Ge2 Mg1 Mn1 Ni4 [Fd-3m] | r²SCAN | total magnetic moment per atom 0.56 Bohr magnetons per atom
ScMo2C2H [Imm2] | r²SCAN | total magnetic moment per atom 0.00 Bohr magnetons per atom
B4 Hf3 N1 Zr1 [Pmmm] | PBEsol | total magnetic moment per atom 0.00 Bohr magnetons per atom
Mg2CdGa [I4/mcm] | r²SCAN | total magnetic moment per atom 0.00 Bohr magnetons per atom
Hg1 Te2 Zn1 [R3m] | HSE06 | total magnetic moment per atom 0.00 Bohr magnetons per atom
Cu2SeS3 [P21] | r2SCAN+rVV10 | total magnetic moment per atom 0.00 Bohr magnetons per atom
BaBeSi [P-6m2] | r2SCAN+rVV10 | total magnetic moment per atom 0.00 Bohr magnetons per atom
Al1 Co3 Na2 Ni2 O12 [C2/m] | r²SCAN | total magnetic moment per atom 0.00 Bohr magnetons per atom
B4 Co1 Sc1 [Pbam] | r²SCAN | total magnetic moment per atom 0.00 Bohr magnetons per atom
Ag2GaAlSe4 [I-4] | r2SCAN+rVV10 | total magnetic moment per atom 0.00 Bohr magnetons per atom
Al2 Lu1 O6 Sc1 [Ibca] | r²SCAN | total magnetic moment per atom 0.00 Bohr magnetons per atom
Ge2 S1 Se1 [R3m] | r2SCAN+rVV10 | total magnetic moment per atom 0.00 Bohr magnetons per atom
B2 S4 W1 [P3m1] | r2SCAN+rVV10 | total magnetic moment per atom 0.00 Bohr magnetons per atom
Ru1 Si3 Y1 [I4mm] | r²SCAN | total magnetic moment per atom 0.00 Bohr magnetons per atom
Fe15 Si9 Ti4 V4 [F-43m] | r²SCAN (remark: the magnetic order is undecided) | total magnetic moment per atom 0.03 Bohr magnetons per atom
K2CdSiTe2Se2 [Fmm2] | r2SCANh | total magnetic moment per atom 0.00 Bohr magnetons per atom